According to r²SCAN+rVV10, Fe4OS3 (#99) has a calculated band gap of 0.35 eV.